First-principles data

Q: What does DFT-r2SCAN give for AlY<sub>3</sub> (space group Pm-3m) (element: Al)?
A: The surface energy γ of the lowest-energy face in its most stable termination is 0.96 J m⁻² and the exposed Al fraction on the most stable surface (top view) is 35 %.

Task: estimate the DD-r2SCANH with spin-orbit coupling result for YHfF7 (space group P21).
Answer: calculated energy band gap 12.84 eV

Q: What does DFT-r2SCAN give for CaSb<sub>2</sub>O<sub>4</sub> (space group C2/m)?
A: The density ρ is 4.80 g/cm3, the energy above the lowest-energy combination of other phases is 2 meV atom⁻¹ and the energy of cohesion is 4.67 eV per atom.

Task: estimate the r2SCAN+rVV10 result for MgSrCs<sub>2</sub>F<sub>6</sub> (space group Pm-3m).
Answer: magnetic moment per atom 0.00 μ_B/atom

Q: What does r2SCAN+rVV10 give for BiO(NO3) (space group Aem2) (no spin)?
A: The ΔE<sub>f</sub> is -0.77 eV per atom.

Task: estimate the DFT-r2SCAN result for V<sub>2</sub>Ac<sub>2</sub>LaN<sub>6</sub> (space group P4/nmm).
Answer: magnetic moment per atom 0.00 μ_B/atom

Task: estimate the DFT-HSE06 result for LiBeB5As (space group Cmce).
Answer: calculated energy band gap 3.15 eV

Q: What does DFT-r2SCAN give for the Au<sub>5</sub>AgCu<sub>6</sub>(221) surface (space group C2/m)?
A: The specific surface energy is 1.13 J m⁻².

Q: What does DFT-r2SCAN give for the neutral nitrogen vacancy in Cr<sub>6</sub>FeMn<sub>5</sub>N<sub>12</sub> (space group P4/mmm)?
A: The change in net magnetic moment per vacancy is 0.82 μ_B.

Q: What does DFT-r2SCAN give for the ScTlS<sub>2</sub>(0001) surface (space group R-3m)?
A: The IP is 4.27 eV.

Task: estimate the DFT-HSE06 result for Sn<sub>3</sub>PtPb<sub>2</sub>O<sub>12</sub> (space group Cmmm).
Answer: calculated energy band gap 1.33 eV

Task: estimate the r2SCAN+U+rVV10 result for ilmenite-type TiSnO3 (space group R-3).
Answer: density ρ 4.68 g/cm3 and energy above the lowest-energy combination of other phases 30 meV atom⁻¹

Q: What does DFT-r2SCAN give for Pt<sub>8</sub>Ca<sub>2</sub>P (space group Amm2)?
A: The ΔE<sub>f</sub> is -0.79 eV per atom.

Q: What does DFT-r2SCAN give for the (11-2) surface of Cs2Cu4TiMoTe4Se4 (space group C2)?
A: The specific surface energy is 0.28 J m⁻².

Q: What does DFT-r2SCAN give for PuYN<sub>2</sub> (space group R-3m)?
A: The density ρ is 10.04 g/cm3, the energy above the lowest-energy combination of other phases is 17 meV atom⁻¹, the energy of cohesion is 5.99 eV per atom and the electronic DOS g(E<sub>F</sub>) is 0.53 per eV per atom.

Q: What does DFT-r2SCAN give for La3Tm2Ru2 (space group C2/c) (remark: 4f levels left out)?
A: The calculated energy band gap is 0.00 eV.